polar orthorhombic (Pca21) Hf0.5Zr0.5O2 with La on 6.25% of the cation sites and compensating vacancies on 1.56% of the O sites, (111) film at -1% biaxial strain, one quasi-random Hf15Zr15La2O63 cell
functional: r²SCAN+rVV10
effective coordination number of O: 3.3
mean bond length of O: 2.135 Å